First-principles data

According to DD-PBE0 on HSE06 geometries, a N–vacancy defect pair (N_As–Vac_As) in cubic AsGa (charge 0, spin 1/2, about C1 symmetry, nucleus: As with 4 Ga at 2.44 to 2.56 Å, 2.56 Å from the atom with the most spin) (remark: this charge is never the stable one; the isotropic part lacks core polarization) has an isotropic ⁷⁵As hyperfine coupling a of 164 MHz and an axial ⁷⁵As hyperfine coupling b (A∥ = a + 2b) of 22.5 MHz.
According to hybrid DFT (HSE06), an As–F defect pair (As_Si–Fᵢ) in c-Si (charge +1, spin 1/2, about Cs symmetry, nucleus: As with 4 Si at 2.39 to 2.42 Å, part of the defect, 2.4 Å from the atom with the most spin) (remark: this charge is never the stable one; probably depends on the cell's size; the isotropic part lacks core polarization; in a test radical the isotropic part was over 25% off the all-electron value) has an isotropic ⁷⁵As hyperfine coupling a of 483 MHz and an axial ⁷⁵As hyperfine coupling b (A∥ = a + 2b) of 8.15 MHz.